1. tetragonal triuranium silicide: BLYP unit cell dimension a 6.186 Å, unit-cell parameter c 8.734 Å; vs observed: a = 6.033, c = 8.691 Å (tetragonal, X-ray diffraction)
2. PbAlO(BO3) [Pnma]: revPBE+D3 rigidity modulus μ of the isotropic aggregate 50.2 GPa, Young's modulus (isotropic average) 126 GPa, ν (polycrystalline) 0.256, elastic constant C$_{11}$ 88.6 GPa, elastic constant C$_{12}$ 36.0 GPa, elastic constant C$_{13}$ 88.1 GPa
3. Na$_2$WO$_4$ (sodium tungstate) [Fd-3m]: r2SCAN0 ΔH$_f$ -2.29 eV/atom; vs observed: formation enthalpy -1547 kJ/mol, or -2.291 eV/atom
4. B2 PdSc: optB88-vdW unit cell dimension a 3.298 Å; vs observed: a = 3.283 Å (CsCl type)